Calculated properties

tetragonal SrRh₂Ga₂ (I4/mmm, No. 139) | r2SCAN | reflectivity at 450 nm: 51 % | reflectivity at 550 nm: 49 % | reflectivity at 633 nm: 60 % | reflectivity at 650 nm: 62 %
orthorhombic KAu₄Sn₆ (Fddd, No. 70) | r2SCAN | reflectivity at 450 nm: 61 % | reflectivity at 550 nm: 65 % | reflectivity at 633 nm: 67 % | reflectivity at 650 nm: 67 %
SrLaPt10 (Pmmm) | r2SCAN | reflectivity at 450 nm: 58 % | reflectivity at 550 nm: 65 % | reflectivity at 633 nm: 64 % | reflectivity at 650 nm: 63 %
rhombohedral Sr₅Ga₉ (R3̄m, No. 166) | r2SCAN | reflectivity at 450 nm: 58 % | reflectivity at 550 nm: 58 % | reflectivity at 633 nm: 58 % | reflectivity at 650 nm: 58 %
rhombohedral BaPdAg₂In₄ (R3̄m, No. 166) | r2SCAN | reflectivity at 450 nm: 55 % | reflectivity at 550 nm: 59 % | reflectivity at 633 nm: 61 % | reflectivity at 650 nm: 60 %
Ti3GaN (Pm-3m) | r2SCAN | reflectivity at 450 nm: 56 % | reflectivity at 550 nm: 51 % | reflectivity at 633 nm: 49 % | reflectivity at 650 nm: 47 %
HfNiPtZn (I-4m2) | r2SCAN | reflectivity at 450 nm: 53 % | reflectivity at 550 nm: 56 % | reflectivity at 633 nm: 55 % | reflectivity at 650 nm: 55 %
monoclinic La₂Au (C2/m, No. 12) | r2SCAN | reflectivity at 450 nm: 64 % | reflectivity at 550 nm: 69 % | reflectivity at 633 nm: 70 % | reflectivity at 650 nm: 70 %